Computed values

Task: estimate the SCAN result for YWN3 [R3c].
Answer: calculated smallest direct gap 1.978 eV

Q: What does r2SCAN meta-GGA give for rhombohedral Cd₂Mn₂SSe₃ [R3m, #160] (remark: not the ground state)?
A: The volume is 21.0 Å³/atom.

Q: What does DFT (PBEsol) give for tetragonal cadmium selenogallate [P4̄2m, #111]?
A: The density is 5.326 g/cm³, the mean distance to the nearest neighbour is 2.461 Å, the lattice constant a is 5.477 Å, the lattice constant c is 5.901 Å and the mean distance from the Cd site to its 4 nearest neighbours is 2.613 Å.
Measurements on CdGa2Se4 (defect chalcopyrite, I-4) find a density of 5.32 g/cm³.

Task: estimate the DFT (PBEsol) result for tetragonal LiNaSe [P4₂/mmc, #131].
Answer: elastic Debye temperature 264.6 K

Q: What does DFT-LDA give for hexagonal CaIn₂LaNi₄ [P6̄m2, #187]?
A: The density of states within about 0.2 eV of the Fermi level is 0.621 states/eV per atom.

Q: What does DFT (PBEsol) give for Pb3GeO6 [R-3]?
A: The energy of formation is -1.18 eV/atom.

Q: What does r2SCAN meta-GGA give for rhombohedral GaZn₃ [R3̄m, #166]?
A: The energy of formation is 0.06 eV/atom.

Task: estimate the DFT (PBEsol) result for Au3VSe4 [P-43m].
Answer: bulk modulus 36 GPa